DFT results

1. a-Si₂N₂O with 1.7 NH₂/nm², 3.4 OH/nm² and 3.4 NH/nm², W atom (bonded to 6 F, and to O of the surface) of intact adsorbed WF6, coverage 0.85 × 10¹⁴ cm⁻²: r2SCAN+rVV10 (remark: one small patch, and a learned potential made the glass; the surface is metastable, as it has a lower form; a bond of the surface opens) length of the shortest tungsten–fluorine bond 1.85 Å, length of the longest tungsten–fluorine bond 1.99 Å, distance from adsorbate W to the bonded surface O atom 1.85 Å, z coordinate relative to the highest non-hydrogen atom of the slab without adsorbate 0.7 Å
2. bare β-Si3N4(10-10), W atom (in F4W; bonded to 4 F, and to 2 N of the surface) of reacted WF6 (split into F4W (on N) and 2 × F (on Si)), coverage 0.76 per nm²: r2SCAN+rVV10 (remark: other products may be lower) length of the shortest tungsten–fluorine bond 1.86 Å, length of the longest tungsten–fluorine bond 1.87 Å, distance from adsorbate W to the bonded surface N atom 2.01 Å, z coordinate relative to the highest non-hydrogen atom of the slab without adsorbate 1.5 Å